compound & space group & functional & result & experimental value \\
\hline
Ba₂RhCu & P6₃/mmc & r²SCAN+rVV10 & number of 5p electrons per barium atom in filled states 6.0; occupied Ba 5p band centre relative to E_F -13.87 eV; number of 4d electrons per rhodium atom in filled states 8.9; occupied Rh 4d band centre relative to E_F -1.75 eV; number of 3d electrons per copper atom in filled states 9.8; occupied Cu 3d band centre relative to E_F -2.81 eV & - \\
LiTlHfF₆ & P3̄1c & DFT-HSE06 & calculated E_g (direct) 6.86 eV; calculated band gap in the presence of spin-orbit coupling 6.43 eV; calculated smallest direct gap including spin–orbit coupling (SOC) 6.57 eV & - \\
Cs3RbK2Bi2 & P3m1 & r²SCAN+rVV10 & VB1–VB2 splitting 0.04 eV & - \\
Pt₂NbGa & P6₃/mmc & DFT-r2SCAN & mean Bader atomic volume of platinum 19.9 Å³; mean Bader atomic volume of niobium 13.6 Å³; mean Bader atomic volume of gallium 12.2 Å³ & - \\
Sn₄SbAsSe₂ & P2/m & r²SCAN+rVV10 & bare conduction-electron plasma energy E_p 5.83 eV; lowest bare plasma energy over all polarisations 5.63 eV; lowest plasmon energy 15.48 eV; Q_LSP (−ε′/ε″) at 633 nm 0.45; α_s (opaque sample) 33 %; luminous transmittance of a 10 nm thick film 13 % & - \\
CaTiAs2 & R-3m & DFT-r2SCAN & interband ε_2 at 3 eV 11; interband ε_2 at 5 eV 8.4 & - \\
hexagonal Y₂Ni₁₇ & - & DFT-r2SCAN & number of 4d electrons per yttrium atom in filled states 2.3; occupied Y 4d band centre relative to E_F -2.91 eV; number of 3d electrons per nickel atom in filled states 8.8; occupied Ni 3d band centre relative to E_F -2.19 eV & - \\
DyNi₄Si & Cmmm & DFT-r2SCAN & electronic DOS at the Fermi energy 0.58 per eV per atom & - \\
BaAgS₂ & P4/mmm & r²SCAN+rVV10 & 450 nm reflectance 11 %; 550 nm reflectance 34 %; 633 nm reflectance 44 %; 650 nm reflectance 44 % & - \\
ordered Sr₀.₂₅Ca₀.₇₅Zn₂ & R3m & DFT-r2SCAN & interband ε_2 at 0.5 eV 66; interband ε_2 at 0.75 eV 38; interband ε_2 at 1 eV 31; interband ε_2 at 1.25 eV 40; interband ε_2 at 1.5 eV 25; interband ε_2 at 2 eV 7.2 & - \\
Ba₄Pd & P2/m & r²SCAN+rVV10 & electronic DOS at the Fermi energy 0.48 per eV per atom & - \\
Ba3Cu2O4Cl2 & Pmma & r²SCAN+U & antiferromagnetic transition temperature 18 K; mean-field ordering temperature 71 K; paramagnetic Curie–Weiss temperature 63 K; magnon energy bandwidth 76 meV; largest spin-wave velocity 1.8 km s⁻¹; minimum spin-wave velocity 1.2 km s⁻¹ & Néel temperature = 20 K (single crystal, magnetization), Curie-Weiss temperature = 21 K (single crystal, same for all three axes within error, magnetic susceptibility) \\
W₂IrPt & Pmm2 & DFT-r2SCAN & NN W–Ir separation 2.74 angstrom; NN W–Pt separation 2.74 angstrom & - \\
Cs2SrMgI6 & Fm-3m & r²SCAN+rVV10 & max. NQR freq. (I) 92.8 MHz & - \\
C2H4O & P21/c & r²SCAN+rVV10 & NN C–H separation 1.09 angstrom; NN C–O separation 1.44 angstrom & - \\
Cs₄MnSb₂Br₁₂ & R3̄m & r²SCAN+U+rVV10 & electron density-of-states effective mass 0.99 m_e; conduction-band effective DOS at 300 K 2.5e+19 per cm³; energy difference from the first conduction band to the next with the same spin 0.17 eV; effective mass (holes) 1.4 m_e; effective hole mass for density of states calculations 2.7 m_e; effective density of states at the valence band edge at 300 K 1.1e+20 per cm³ & - \\
KTlCu2Cl6 & R-3 & r²SCAN + SOC & spin-orbit-induced spin splitting in the valence band 0.00 meV; spin-splitting parameter α of the valence band 0.00 eV Å; spin-splitting energy ΔE (CB) 0.00 meV; conduction-band spin-splitting coefficient α 0.00 eV Å & - \\
MnSn & P6/mmm & DFT-r2SCAN & enthalpy of formation 0.0 eV/atom & - \\
Rb₄CuF₇ & C2/m & r²SCAN shifted to the HSE06 gap & n(0) 1.55; high-frequency dielectric constant 2.39; optical constant n at 589 nm 1.66; Δn (long-wavelength limit) 0.107; birefringence at 589 nm 0.219; direct absorption edge (α = 1 μm⁻¹) 2.29 eV & - \\
ZnIn6Ga & Amm2 & DFT-r2SCAN & mean net atomic charge of Zn from Bader analysis -0.06 e; mean net atomic charge of In from Bader analysis 0.04 e; mean net atomic charge of Ga from Bader analysis -0.15 e & - \\
Pb₂(Se₂)(SeH)₂ & P1 & r²SCAN+rVV10 & electron density-of-states effective mass 0.64 m_e; conduction-band effective DOS at 300 K 1.3e+19 per cm³; energy difference between the first and second conduction bands 1.03 eV; effective mass (holes) 0.52 m_e; effective hole mass for density of states calculations 0.65 m_e; effective density of states at the valence band edge at 300 K 1.3e+19 per cm³ & - \\
monocalcium aluminate (CaAl₂O₄) & P2₁ & DFT-r2SCAN & linear pressure coefficient of E_g 61.2 meV/GPa; calculated volume deformation potential of the band gap a_V -5.08 eV; bulk modulus 83.1 GPa & - \\
Ca₂YRuO₆ & P2₁/c & DFT-r2SCAN & enthalpy of formation -2.7 eV/atom & - \\
SrSn(AsO₄)₂ & C2/m & r²SCAN shifted to the HSE06 gap & principal refractive index at 589 nm (axis close to the bc-plane normal) 1.73; refractive index for 589 nm light polarised parallel to the b-axis 1.74; refractive index at 5° from [001] at a wavelength of 589 nm 1.80 & - \\